DFT results

Compound  Space group  Case  Method  ΔHf [eV/atom]
AlSb₃O₆  Cmc2₁, orthorhombic  -  r2SCAN+rVV10  -1.8
Zr₇VPd₁₆Ga₈  Fm3̄m, cubic  NM calculation  r²SCAN  -0.7
Li16Mn7NbTe8O48  P1  -  r2SCAN+U  -1.8
Sr2AsBr  R-3m  -  r²SCAN  -1.8
Zr₄SiC₂  Cmcm, orthorhombic  -  r²SCAN  -0.9
Sr₂RhO₄  I4₁/acd, tetragonal  -  r²SCAN  -2.2
ScAuIn  F-43m  -  r²SCAN  -0.7
NaAc₃Pt₈  R3m, rhombohedral  -  r²SCAN  -1.0
Cd₃Se₂S  Cc, monoclinic  -  r²SCAN  -0.8
Zn4TeS3  Pmn21  -  r2SCAN+rVV10  -0.8
Rh₃InSnSe₂  R3̄m, rhombohedral  -  r2SCAN+rVV10  -0.5
SrMgSi  Pnma, orthorhombic  -  r²SCAN  -0.5
CuVO4  Imma  -  r2SCAN+U+rVV10  -1.5
RuIr  P6̄m2, hexagonal  -  r²SCAN  0.0
RhAuSn₂  P3̄m1, trigonal  -  r²SCAN  -0.3
Sr4Ge3O10  I4/mmm  -  r²SCAN  -2.5
Sr₂Rh₂Sb  C2/c, monoclinic  -  r2SCAN+rVV10  -0.7
PrCdAsO  P4/nmm  -  HSE06+D3  -1.9
normal spinel Mg₂SnO₄  -  -  r2SCAN+U  -2.6
maleevite (BaSi₂B₂O₈)  -  -  r²SCAN  -3.0
SrMg2Ag  Cmcm  -  r²SCAN  -0.2
HgPt₂S₃  P3̄m1, trigonal  -  r²SCAN  -0.4
YSbSe₃  Pnma, orthorhombic  -  r2SCAN+D4  -1.2
kanonaite (MnAlSiO₅)  -  -  r²SCAN  -2.8
BSe  R3̄m, rhombohedral  -  HSE06+D3  -0.2
BaRu3O12  R3c  -  r²SCAN  -1.0
Na₂Ti₂Sb₂O  I4/mmm, tetragonal  -  r2SCAN+rVV10  -1.3
EuCu  Pnma  -  r²SCAN  -0.1
Pt7Al  Fm-3m  -  r²SCAN  -0.4
Zr31InGa16  Fmm2  -  r²SCAN  -0.5
CaCu₆Ge₂  P4/mmm, tetragonal  -  r2SCAN+rVV10  -0.2
Mo₄O₄(PO₄)₅  Cc, monoclinic  -  r2SCAN+U  -2.2